With r2SCAN meta-GGA, we obtain for ScNbCo2Sb2(110) surface (space group Pmn21) (11.3 Å film) an electron affinity of 3.7 eV.

Calculations on an ultrathin sheet of AgCrO3F (space group C2/m) (1 layer) with rVV10 yield an electron affinity of 5.5 eV.

Calculations on an ultrathin sheet of TlHCl2 (space group P21/m) (3 layers) with DFT-LDA yield an electron affinity of 3.5 eV.

Calculations on vacancy-ordered double perovskite Rb2HfCl6(111) surface (5.8 Å film) with HSE06 hybrid DFT yield an electron affinity of 2.2 eV.

Calculations on AgBO2(100) surface (space group C2/c) (8.7 Å film) with HSE03 yield an electron affinity of 4.6 eV.

Calculations on NiTaO4(110) surface (space group I41md) (11.6 Å film) with SOGGA yield an electron affinity of 6.9 eV.

Calculations on the (110) surface of Cs2RuCl6 (space group Fm-3m) (10.7 Å film) with r2SCAN meta-GGA yield an electron affinity of 5.8 eV.

Calculations on K6AsBi(11-20) surface (space group P-6m2) (8.9 Å film) with HSE06 hybrid DFT yield an electron affinity of 2.6 eV.

Calculations on CsPdBr3(010) surface (space group C2/m) (16.1 Å film) with HSE12+SOC yield an electron affinity of 4.2 eV.

Calculations on HgGaSbTe(11-20) surface (space group R3m) (8.9 Å film) with r2SCAN+D3(BJ) yield an electron affinity of 4.0 eV.

In the lab, NaCl (Fm-3m) shows an electron affinity of 0.5 eV. Calculations on rock-salt NaCl(001) surface (space group Fm-3m) (5.6 Å film) with r2SCAN meta-GGA yield an electron affinity of 1.2 eV.

Calculations on GaBAs2(11-20) surface (space group P3m1) (11.0 Å film) with HSE06 hybrid DFT yield an electron affinity of 4.0 eV.